Formula & Case & Method & Remark & Result \\
\hline
biaxially strained (+3.0%) clean Si(001)-(2×1) & neutral Te atom on Si's site, slab model with a 2.51 nm² lateral cell & r2SCAN+rVV10 & this method missed its lab check; its electronic state is in doubt & ΔE(9→3) between dimer rows, negative when favorable -0.78 eV; ΔE(9→4) between dimer rows, negative when favorable -0.69 eV; segregation energy from layer 9 to layer 6, negative if favorable -0.39 eV \\
clean diamond(001)-2×1 & neutral Sn atom on C's site, 1.01 nm² cell & r2SCAN+rVV10 & this method missed its lab check; includes a rearrangement of the surface & ΔE(9→3) between dimer rows, negative when favorable -4.42 eV; ΔE(9→4) between dimer rows, negative when favorable -3.09 eV; E(layer 4, under a dimer row) − E(layer 9) 1.64 eV \\